Calculated properties

Q: What does RPBE give for Co adatom at a close-packed Mo(110) step (remark: the same calculation in r2SCAN+rVV10 missed its lab check on barriers; functionals disagree on its spin)?
A: The activation energy for adatom hopping on the upper terrace is 0.465 eV, the edge-diffusion activation barrier at the lower step edge (hop mechanism) is 0.481 eV, the descent saddle-point energy for the hop mechanism, relative to the upper-edge adsorption site is 0.857 eV, the excess energy of the hop-down transition state over the terrace-hop transition state is 0.614 eV, the descent saddle-point energy for the exchange mechanism, relative to the upper-edge adsorption site is 0.895 eV and the Ehrlich–Schwöbel barrier via atomic exchange (saddle-point energy at the step minus that on the terrace) is 0.652 eV.

Task: estimate the r2SCAN+rVV10 result for a single Pt adatom at an A step (with a square microfacet) of Ni(111) (remark: this method missed its lab check on barriers).
Answer: activation energy for adatom hopping on the upper terrace 0.129 eV, edge-diffusion activation barrier at the lower step edge (hop mechanism) 0.628 eV, descent saddle-point energy for the hop mechanism, relative to the upper-edge adsorption site 0.746 eV, excess energy of the hop-down transition state over the terrace-hop transition state 0.619 eV, descent saddle-point energy for the exchange mechanism, relative to the upper-edge adsorption site 0.092 eV and Ehrlich–Schwöbel barrier via atomic exchange (saddle-point energy at the step minus that on the terrace) -0.036 eV

Task: estimate the RPBE result for Zn adatom at a close-packed Ta(110) step (remark: the same calculation in r2SCAN+rVV10 missed its lab check on barriers).
Answer: activation energy for adatom hopping on the upper terrace 0.145 eV, edge-diffusion activation barrier at the lower step edge (hop mechanism) 0.198 eV, descent saddle-point energy for the hop mechanism, relative to the upper-edge adsorption site 0.271 eV, excess energy of the hop-down transition state over the terrace-hop transition state 0.196 eV, descent saddle-point energy for the exchange mechanism, relative to the upper-edge adsorption site 0.902 eV and Ehrlich–Schwöbel barrier via atomic exchange (saddle-point energy at the step minus that on the terrace) 0.828 eV

Q: What does r2SCAN+rVV10 give for Fe adatom at a close-packed V(110) step (remark: this method missed its lab check on barriers; the adatom is metastable, as it's lower once it enters or rearranges the surface; functionals disagree on its spin)?
A: The activation energy for adatom hopping on the upper terrace is 0.126 eV, the edge-diffusion activation barrier at the lower step edge (hop mechanism) is 0.300 eV, the descent saddle-point energy for the hop mechanism, relative to the upper-edge adsorption site is 1.287 eV, the excess energy of the hop-down transition state over the terrace-hop transition state is 1.366 eV, the descent saddle-point energy for the exchange mechanism, relative to the upper-edge adsorption site is 0.327 eV and the Ehrlich–Schwöbel barrier via atomic exchange (saddle-point energy at the step minus that on the terrace) is 0.406 eV.